Simulation summary

## initially bare TiN(100) with 8.4 N per 100 Å² replaced by O, cell area 0.71 nm²
r2SCAN+rVV10 results
remark: from a provisional projection
ICOHP(O-Ti), mean for added O bonded to 5 Ti: -2.51 eV
average covalent bond order ICOBI between O and Ti for newly added O bonded to 5 Ti: 0.34

## gas-phase reaction La(triaz)3 → La(triaz)2 + triaz, triaz: 1,3-diisopropyltriazenido
a collision-limit estimate on ωB97M(2)//PBE0-D3(BJ) results
remark: not checked against measurements; the functionals disagree widely
common logarithm of an upper bound on the high-pressure-limit rate constant in s⁻¹ at 200 °C: -28.9
common logarithm of an upper bound on the high-pressure-limit rate constant in s⁻¹ at 300 °C: -20.0
common logarithm of an upper bound on the high-pressure-limit rate constant in s⁻¹ at 400 °C: -13.8

## decomposition of surface-bound Co(PF2) to Co* and PF2* on Al/Co-terminated CoAl (110)
harmonic transition-state theory on rev-vdW-DF2 results
remark: this method missed its lab check on barriers; the program warned about an electronic state
log10 of the backward rate constant in site⁻¹ s⁻¹ at 300 °C and unit coverages: 6.2

## c-Si, Ag at a substitutional site, charge 0, spin 1/2, about Cs symmetry, nucleus: Si with 3 Si at 2.32 to 2.35 Å and 1 Ag at 2.48 Å, 3.97 Å from the atom with the most spin
r2SCAN on HSE06 geometries results
remark: not the lowest state that a search found; not HSE06's ground state; may be spin-contaminated; sensitive to the k-mesh
site spin magnetisation (Voronoi-cell integration): -0.262 electrons

## a-InGaZnO4 cooled at a rate of 3 × 10¹² K/s, Ga atom (bonded to 5 O; to 4 O without the defect; 3.33 Å from the defect) at an O vacancy holding one H (charge +1; as H on metal; the missing O was bonded to 2 In and 1 Zn; nearest metals Zn at 1.8 Å, In at 2.1 Å, In at 2.1 Å, Ga at 3.3 Å and Zn at 3.5 Å)
HSE06 on r2SCAN geometries results
remark: such values missed their lab check; a learned potential made the glass
⁷¹Ga quadrupole coupling C_Q (eQV_zz/h): -12.9 MHz

## reaction of Ti(N(CH3)2)2Cl2* with Al(CH3)3* to give Ti(N(CH3)2)2Cl* and Al(CH3)3Cl* on Al-terminated γ-TiAl(110)
RPBE//rev-vdW-DF2 results
remark: this method puts whole depositions too far uphill
ΔE_rxn (species adsorbed separately): -0.06 eV

## gaseous Ru(C4H6)(CO)3⁺, doublet, cation of: (butadiene)tricarbonylruthenium
ωB97X-D3(BJ) results
net Hirshfeld charge on the Ru atom: 0.38 e
Hirshfeld charge on the butadiene ligand: 0.32 e
Hirshfeld charge on each CO ligand: 0.10 e
Ru Hirshfeld spin population: 0.56
Hirshfeld spin population on the butadiene ligand: 0.25
lowest spin population on any one carbonyl ligand from Hirshfeld analysis: 0.05

## SiH3I* → SiH2I* + H* on the Si-terminated NiSi2(111) surface
rev-vdW-DF2 results
remark: not checked against measurements
ΔE_rxn (species adsorbed separately): -0.81 eV